{"compound": "diamond cubic Si", "space_group": "Fd-3m", "system": "Te on Si's site next to a vacancy of Si, charge -1, spin 1/2, about Cs symmetry, nucleus: Si with 4 Si at 2.36 Å, 4.0 Å from the atom with the most spin, mean of 2 alike", "method": "DD-PBE0 on HSE06 geometries", "atomic spin population (Voronoi partitioning) [electrons]": 0.014}
{"compound": "4H-SiC", "system": "complex formed by a Si vacancy and a F dopant on a C site, 4H polytype, charge 0, spin 1/2, on the hexagonal site of C and the quasi-cubic site of Si, about C1 symmetry, nucleus: Si with 4 C at 1.83 to 1.90 Å, 1.83 Å from the atom with the most spin, the highest in isotropic coupling's size of 3 such", "method": "DD-PBE0 on HSE06 geometries", "atomic spin population (Voronoi partitioning) [electrons]": 0.008}